Calculations on the band of the Si-O stretch of OH bonded to Si (mixed with the motion of the slab's own bonds; the lower in wavenumber of 2 such; 2 modes per cell) at the reacting site after the step O-H* + SiMe2(NMe2)2 → O-SiMe2(NMe2)* + HNMe2 on OH-terminated α-cristobalite SiO2(101) with 4.9 single Si-OH groups per nm² (1.6 nm² surface cell) with r²SCAN+rVV10 (remark: the product may have lower forms) yield a bond length averaged over the stretching bonds of 1.629 angstrom, a Cartesian interatomic force constant along the bond of 26.2 eV/Å² and a proportion of the band due to the named motion of 70 %. Calculations on an In atom (bonded to 6 O at 2.05 to 2.53 Å) in amorphous InGaZnO_x (In/Ga/Zn molar ratio 4/1/1) (defect-free quenched configuration #5) with r²SCAN with semicore states (remark: such values missed their lab check, which had only other elements; a learned potential made the glass) yield a C_Q(¹¹⁵In) of 248 MHz. Calculations on Co(NO)* on Al/Co-terminated CoAl(110) precovered with 11.0 O*/nm² (supercell area of 0.91 nm²) with rev-vdW-DF2 (remark: this method missed its lab check on clean surfaces) yield an E_f (vs. Co(s), NH3(g), H2O(g), H2(g)) of 2.65 eV. Calculations on the etch step (*N)2(*NH)Si(OH) + H2O(g) + H2O(g) → (*N)(*NH)Si(OH)2 + *NH + H2O(g) (H2O breaking the Si-N back bond (to *N), with a second H2O as the proton's relay) on β-Si3N4(0001) with 6.0 NH2 and 6.0 NH per nm² (1.50 nm² cell) with RPBE//r²SCAN+rVV10 (remark: not checked against measurements; a better way to the gas may need less) yield a desorption energy E_des of the volatile product of 0.05 eV. With LC-ωPBE-D3(BJ)/SMD//B3LYP-D4, we obtain for the wet-etch step in which aqueous Cl⁻ breaks the W-O bond of the WO3 cluster model WO2(OH)-OWO2OH (1 M etchant, 3 more waters treated explicitly, bond from the metal to the incoming group forms first) (remark: this method missed its lab check; includes the metal's uptake of water; the metal may hold too few waters; forms with a further bridge, which can be much lower, were left out) a Gibbs free energy of the reactant complex relative to the separated reactants at 25 °C of -47.4 kJ/mol, a first transition-state free energy referenced to the reactants at infinite separation (tungsten–chlorine bond formation, 25 °C) of -42.0 kJ/mol, an intermediate free energy referenced to the free reactants (bond not yet broken, entering group other than water bonded to the metal, 25 °C) of -53.5 kJ/mol and a Gibbs free energy of the product complex relative to the separated reactants at 25 °C of -12.3 kJ/mol. Calculations on solute K atoms in orthorhombic MoN (molybdenum mononitride) (No. 62) (rich limits from the elemental reference phases or the onset of spontaneous vacancy formation, neglecting secondary compound phases) with RPBE on r²SCAN geometries (remark: the same calculation in r2SCAN missed its lab check; the perfect host can distort, which makes this less sure; this route is in doubt) yield an equilibrium E_a for Mo-vacancy-assisted diffusion from the ground-state site, Mo-rich of 2.56 eV and an equilibrium activation energy Q for diffusion via Mo vacancies in the N-rich limit, measured from its lowest-energy site of 2.12 eV. With PBEsol on r²SCAN+rVV10 geometries, we obtain for a shorted capacitor of wurtzite Al0.67Sc0.33N (0001) between VN(001) electrodes (8 cation planes thick, ordered alloy with zigzag chains of the rarer cation, rock-salt VN strained to fit the film, abrupt single-domain model) (remark: the same calculation in r2SCAN+rVV10 missed its lab check; sensitive to spin; includes any change in the interface's bonding) a ΔΦ_B for electrons (P away from electrode − P toward electrode) of 0.66 eV. Calculations on Mn on Hf's site in HfZrO4 (Pc) (polar orthorhombic phase, Hf and Zr in alternate (001) planes, charge -2, spin 5/2, about C1 symmetry, nucleus: O with 2 Zr at 1.97 to 2.07 Å and 1 Mn at 2.21 Å, 2.21 Å from the atom with the most spin, mean of 2 alike) with PBEsol on HSE06 geometries (remark: the sign means little, as η is near 1) yield a nuclear quadrupole coupling constant of ¹⁷O of 1.04 MHz.